Calculated properties

Calculations on a surface Ta atom (bonded to 5 N, and to C of the adsorbate; 0.6 Å below the adsorbate-free surface's top heavy atom; one of 3 alike) beside intact adsorbed aniline on adsorbate-free cubic-phase TaN(100) with structural distortion (adsorbed at a surface density of 0.65 × 10¹⁴ per cm²) with r2SCAN ΔSCF on r2SCAN+rVV10 geometries (remark: its lab check passed, but had no case like this; the thin slab distorts; the surface is metastable, as it has a lower form; the slab is probably too thin, so it may be 0.4 eV off) yield a ΔE_B(Ta 4f7/2) relative to the substrate line of -0.12 eV, a Ta 4f7/2 initial-state shift vs. the substrate line of -0.23 eV and a relaxation contribution to the Ta 4f7/2 chemical shift with respect to the substrate peak of 0.11 eV.